Calculated properties

compound  space group  case  theory  remark  log10 of the vacancies per host atom needed to trap half of the O (100 °C)  log10 of the vacancies per host atom needed to trap half of the O (400 °C)  log10 of the vacancies per host atom needed to trap half of the O (800 °C)
TiTaN2  I41/amd  O bound to the Ti vacancy  RPBE on rescaled r²SCAN geometries  not checked against measurements; the real crystal is probably full of vacancies, unlike this ideal one  -12.9  -7.6  -5.1
zirconium(III) nitride  Fm-3m  O bound to the N vacancy  PBEsol on rescaled r²SCAN geometries  not checked against measurements  -60.0  -33.5  -21.3